Simulation summary

According to HSE06, a (100)-cut slab of ZnAu₅Sr (roughly 11 Å in thickness, outermost Au sites occupied by Pd) (remark: doubtful) has a density of states within about 0.2 eV of the Fermi energy of 0.297 states/eV per atom.
According to PBEsol, SnAuLa(112̄0) (space group P6₃mc, no. 186) (9.5 Å thick layer) has a density of states within about 0.2 eV of the Fermi energy of 0.365 states/eV per atom.
At the BEEF-vdW level, Hg substituting for In in Pd2ZnIn (space group P4/mmm) (1 in 8) shows a density of states within about 0.4 eV of the Fermi energy of 0.376 states/eV per atom.
At the MS-B86bl level, Ga substituting for Si in YbOs2Si2 (space group I4/mmm) (1 in 10) (remark: doubtful: it includes the strain energy of another functional's geometry) shows an energy of substitution of 1.09 eV.
According to r2SCAN, Se substituting for Te (site 1 of 2) in Y6PtTe3S2 (space group C2/m) (1 in 12) has a unit-cell parameter a of 7.188 Å, a lattice parameter b of 12.47 Å, a c of 7.368 Å, an average distance from the dopant site to its 6 nearest neighbors of 3.019 Å and a relative change in mean atomic volume of -0.862 %.
At the r2SCAN level, a Li-on-Ag substitution in InAgPt₆ (space group P4/mmm, no. 123) (substituted fraction x = 1/4) shows a density of states within about 0.4 eV of the Fermi energy of 0.767 states/eV per atom.
According to r²SCAN+SOC, the (10-10) surface of Mg4Pt2PdAu (space group R-3m) (6.5 Å film) (remark: doubtful: it includes the strain energy of another functional's geometry) has a surface energy per unit area of 1.37 J/m2.
According to PBEsol, a C-on-O substitution (site 3 of 4) in calcium monoaluminate (CaAl₂O₄) (space group P2₁/m, no. 11) (12.5% C-doped) has a net spin magnetization integrated over the cell of 2 μB and a maximum site-projected spin moment of 1.067 μB.
At the EAM (force field) level, Co5Pd4Ni (space group P3m1) shows a C44 of 48.26 GPa and a Poisson's ratio (Voigt–Reuss–Hill average) of 0.354.
According to MACE-MPA-0 (machine-learned potential), Zr3ZnIn2 (space group P4/mmm) (remark: without LO-TO splitting) has a highest-frequency Γ mode without LO–TO splitting of 178 cm^-1.
At the HSE06 level, the (100) surface of NbNi4 (space group Imma) (7.6 Å film) shows a calculated E_g of 0.00 eV.
At the LDA level, a neutral vacant Sr site in Ag₂SrSeTe (space group P3m1, no. 156) (30-atom supercell) (remark: doubtful) shows a net spin magnetization integrated over the cell of 0.001 μB.
According to r2SCAN, a neutral vacant Si site (site 4 of 4) in Si₂C₃ (space group Cm, no. 8) (50-atom supercell) has a net spin magnetization integrated over the cell of 2 μB and a maximum site-projected spin moment of 0.367 μB.
At the r2SCAN level, the (100) surface of Sr2Pd2Bi3 (space group C2/m) (5.3 Å film) (remark: doubtful) shows an E_vac − E_F of 2.62 eV.
According to r²SCAN+rVV10, HfMnAs₂O₈ (space group I4̄m2, no. 119) (remark: not the ground state) has a maximum site-projected spin moment of 4.424 μB.
According to HSE06, a neutral H vacancy (next to 6 Rb) in Rb3KH4 (space group Pm-3m) (32-atom cell, from the pure elements) (remark: doubtful: it includes the strain energy of another functional's geometry) has a defect formation enthalpy ΔH_f of 1.01 eV.